crystal & case & functional & result \\
\hline
second intermediate in the aqueous cleavage of the Ge-Si bond of GeH(OH)2-SiH3 (a cluster model of SiGe) by F⁻ & 3 further explicit waters, etchant at 1 mol/L, associative path; at this point: with the bond broken and a new group on the center & ωB97M-V/SMD//B3LYP-D4 & IAO charge on the central Ge atom 1.54 e; IAO charge on the leaving Si -0.27 e; bond order (Wiberg) of the new Ge–F linkage 0.59 \\
intermediate for Ge-Si bond breaking in wet etching of SiGe by aqueous OH⁻ (cluster model GeH(GeH3)(SiH3)-SiH3) & 3 further explicit waters, etchant at 1 mol/L, direct path with no adduct; at this point: with the bond broken and a new group on the center & ωB97M-V/SMD//B3LYP-D4 & IAO charge on the central Ge atom 0.49 e; IAO charge on the leaving Si -0.28 e; bond order (Wiberg) of the new Ge–O linkage 0.71 \\
intermediate for Ge-Si bond breaking in wet etching of SiGe by aqueous H2F3⁻ (cluster model Ge(SiH3)(OH)2-SiH3) & 3 further explicit waters, etchant at 1 mol/L, direct path with no adduct; at this point: with the bond broken and a new group on the center & ωB97M-V/SMD//B3LYP-D4 & IAO charge on the central Ge atom 1.37 e; IAO charge on the leaving Si -0.27 e; bond order (Wiberg) of the new Ge–F linkage 0.60 \\
the second transition state in the aqueous cleavage of the Ge-Ge bond of GeH(GeH3)2-GeH3 (a cluster model of germanium) by F⁻ & 3 further explicit waters, etchant at 1 mol/L, direct path with no adduct; at this point: Ge-O forms and H transfer & ωB97M-V/SMD//B3LYP-D4 & IAO charge on the central Ge atom 0.58 e; IAO charge on the leaving Ge -0.11 e; Wiberg index of the developing Ge···O bond 0.36 \\
TS2 (aqueous Ge–Si cleavage by OH⁻, GeH(GeH3)2-SiH3 cluster model of SiGe) & 3 further explicit waters, etchant at 1 mol/L, direct path with no adduct; at this point: H transfer & ωB97M-V/SMD//B3LYP-D4 & IAO charge on the central Ge atom 0.55 e; IAO charge on the leaving Si 0.02 e \\
the intermediate in the aqueous cleavage of the Ge-Ge bond of GeH(GeH3)(SiH3)-GeH3 (a cluster model of SiGe) by OH⁻ & 3 further explicit waters, etchant at 1 mol/L, direct path with no adduct; at this point: with the bond broken and a new group on the center & ωB97M-V/SMD//B3LYP-D4 & IAO charge on the central Ge atom 0.50 e; IAO charge on the leaving Ge -0.39 e; bond order (Wiberg) of the new Ge–O linkage 0.71 \\
the second transition state in the aqueous oxidation of the Ge-Si bond of GeH(GeH3)(SiH3)-SiH3 (a cluster model of SiGe) by H2O2 & 3 further explicit waters, etchant at 1 mol/L, multistep oxidation; at this point: Ge-O forms and O-O breaks & ωB97M-V/SMD//B3LYP-D4 & IAO charge on the central Ge atom -0.43 e; IAO charge on the leaving Si 1.02 e; Wiberg index of the developing Ge···O bond 0.11 \\
the second transition state in the aqueous cleavage of the Ge-Ge bond of Ge(GeH3)2(OH)-GeH3 (a cluster model of germanium) by HF2⁻ & 3 further explicit waters, etchant at 1 mol/L, direct path with no adduct; at this point: 3 H transfers & ωB97M-V/SMD//B3LYP-D4 & IAO charge on the central Ge atom 0.93 e; IAO charge on the leaving Ge -0.08 e \\
intermediate in the aqueous cleavage of the Ge-Ge bond of Ge(GeH3)F2-GeH3 (a cluster model of germanium) by HF & 3 further explicit waters, etchant at 1 mol/L, direct path with no adduct; at this point: with the bond broken and a new group on the center & ωB97M-V/SMD//B3LYP-D4 & IAO charge on the central Ge atom 1.48 e; IAO charge on the leaving Ge -0.31 e \\
second transition state in the aqueous cleavage of the Ge-Si bond of GeH2(SiH3)-SiH3 (a cluster model of SiGe) by water (helped by F⁻) & 3 further explicit waters, etchant at 1 mol/L, direct path with no adduct; at this point: 2 H transfers & ωB97M-V/SMD//B3LYP-D4 & IAO charge on the central Ge atom 0.63 e; IAO charge on the leaving Si -0.07 e \\